Simulation summary

Mg on Al's site near the interface of amorphous Al2O3 on amorphous InGaZnO4 (0.5 Å into the amorphous Al2O3 from interface 2, at a site bonded to 4 O) was studied in hybrid DFT (HSE06) (remark: one site in one model), where its net spin magnetic moment in charge state 0 equals 1 Bohr magnetons, its Mg–O bond length, the shortest bond of the Mg atom, in charge state 0 equals 1.865 Å, its partial charge of the magnesium atom from intrinsic atomic orbitals, charge state 0 equals 1.69 e and its largest Hirshfeld atomic magnetic moment, on O, in charge state 0 equals 0.50 Bohr magnetons.
Within hybrid DFT (HSE06), the complex formed by a nitrogen atom occupying an oxygen lattice site and a vacancy on the oxygen sublattice (NO–VO) in ZrSiO4 (I41/amd) (charge +2, spin 1/2, about Cs symmetry, nucleus: O with 1 Si at 1.63 Å and 2 Zr at 2.15 to 2.21 Å, 2.97 Å from the atom with the most spin, mean of 2 alike) (remark: the sign means little, as η is near 1) is found to have a ¹⁷O quadrupolar coupling constant CQ of -2.61 MHz and a η_EFG of 0.91.
The band of the bend of OH bonded to three Zn (the higher in wavenumber of 2 such; 4 modes per cell) at the reacting site before the step O-H* + HfCl4 → O-HfCl3* + HCl on hydroxylated wurtzite ZnO(0001) (5.6 bridging OH/nm²) (lateral cell size 1.1 nm²) was studied in rev-vdW-DF2 (remark: not checked against measurements; the slab has an unscreened polarization field), where its IR band intensity per simulation cell (electric field along the surface normal) equals 2.5 km/mol.
Within DFT (r2SCAN), Lu2Ni2Al (Immm) (remark: not checked against measurements) is found to have a specific Sharvin conductance, (001) plane of 0.524 ×10¹⁵ S/m², a specific Sharvin conductance, (100) plane of 0.676 ×10¹⁵ S/m², a specific Sharvin conductance, (010) plane of 0.356 ×10¹⁵ S/m², a specific Sharvin conductance, (110) plane of 0.597 ×10¹⁵ S/m², a specific Sharvin conductance, (101) plane of 0.687 ×10¹⁵ S/m² and a specific Sharvin conductance, (011) plane of 0.417 ×10¹⁵ S/m².
Within r2SCAN+rVV10, the reaction H2 → H* + H* (dissociative adsorption) on bare Re(0001) (1.05 nm² cell) is found to have a transition-state interatomic distance of the H–H bond broken in the reaction of 1.18 Å and a lower bound on the magnitude of the imaginary frequency at the transition state of 878 cm-1.
The etch step (*O)SiF3 + HF(g) + HF(g) → *OH + HF(g) + SiF4(g) (HF breaking the last Si-O back bond, with a second HF as the proton's relay; once the site has reacted with 2 HF) on amorphous SiO2 with 4.1 F per nm² (at the Si that starts bonded to F at 1.56, F at 1.57, F at 1.57 and O at 1.60 Å, whose 1.60 Å bond breaks, 1.45 nm² cell) was studied in r2SCAN+rVV10 (remark: one patch of a glass that a learned potential made; one site of one small amorphous model; the surface is metastable, as it has a lower form), where its bond length d_O–H in the product for the bond formed in the reaction equals 0.97 Å.
the reaction CH2CHCH2* + O* → CH2CHCH* + OH* on Pt(111) was studied in r2SCAN+rVV10//rev-vdW-DF2 (remark: the same calculation in rev-vdW-DF2 missed its lab check), where its activation energy relative to the separately adsorbed reactants equals 1.68 eV.
Within r2SCAN with half a core hole, an O atom (neighbours Zn at 2.04 Å (which has 4 O), In at 2.11 Å (5 O), In at 2.19 Å (5 O), In at 2.33 Å (6 O)) in amorphous In-Zn oxide (In:Zn = 1:2) (defect-free, quenched sample 2, 1 eV broadening, energy scale calibrated to ZnO's measured peak) (remark: not checked against measurements; a learned potential made the glass) is found to have a maximum cross-section σ_max of the 1st of 2 O K-edge absorption peaks of 1.01 Mb and a σ_peak (O K-edge, 2nd of 2 peaks) of 0.89 Mb.
Within DD-PBE0 on HSE06 geometries, a titanium atom occupying a lanthanum lattice site (TiLa) in A-La2O3 (charge +2, spin 1/2, about Cs symmetry, nucleus: La with 7 O at 2.34 to 2.80 Å, 2.8 Å from the atom with the most spin, mean of 2 alike) (remark: the isotropic part lacks core polarization) is found to have an isotropic part of the ¹³⁹La hyperfine tensor of -10.8 MHz and an axial component T of the ¹³⁹La A-tensor (A∥ = a_iso + 2T) of -0.99 MHz.
The reaction Si-C + HBr → Si-Br + H-C of one molecule with one Si-C bond in SiOCN (amorphous, 11 at% H, model formula Si40O40N18C10H14) (single Si–C bond (2.03 Å) selected for a low-lying transition state, with the Si under attack coordinated by 1 O + 1 N + 2 C and the leaving C coordinated by 4 Si, angles to the bond 99°, 115° and 116°) was studied in rev-vdW-DF2 on r2SCAN+rVV10 geometries (remark: barely checked against measurements; the glass is a bond-switching model; probably about 0.2 eV too low, to judge by coupled cluster on molecules; the highest of 2 saddles), where its TS energy (relative to the isolated molecule and bare glass) equals 0.74 eV and its barrier height from the molecule's lowest-energy configuration adjacent to the bond equals 1.28 eV.
Within DFT (r2SCAN), an O atom (neighbours In at 2.09 Å (which has 5 O), In at 2.09 Å (4 O), In at 2.20 Å (6 O), Zn at 2.21 Å (5 O); 2.74 Å from the defect) at an O vacancy with one H 2.3 Å away (charge 0; as H on metal; the missing O was bonded to 3 In and 1 Zn; the metals nearest to the vacant site are In at 1.9 Å, In at 2.0 Å, In at 2.7 Å, Zn at 2.7 Å and In at 3.4 Å) in amorphous multicomponent oxide with In, Ga and Zn cations in a mole ratio of 5:1:3 (remark: a learned potential made the glass; the structure isn't a minimum in HSE06; this form is never the stable one in HSE06) is found to have a spin-up minus spin-down s-electron count in the atomic PAW sphere of 0.004 electrons and a p-orbital spin population in the atom's PAW sphere of 0.048 electrons.
A free-standing 0.68 nm thick (112) film of NbAs (I41md) (6 atomic layers, unlike faces with the top one Nb-terminated, with 3.2 H atoms/nm² adsorbed in an ordered layer on the top face) was studied in PBEsol on rescaled r2SCAN geometries (remark: not checked against measurements), where its E_ads per H atom (vs. ½ H2, negative = exothermic, ZPE excluded) equals -1.07 eV.